Computed values

Cs2ScCl5 (No. 123), Se_Cl (6-fold site), 1 out of 20 by HSE06 → calculated widest gap in the density of states around E_F 2.951 eV, calculated energy gap between occupied and unoccupied states 1.132 eV, M_tot per cell 1 μ_B, largest on-site spin moment 0.508 μ_B
Sc4Pd2Al (No. 166) by WC → density of states N(E) averaged over approximately E_F ± 0.4 eV 0.967 states/eV per atom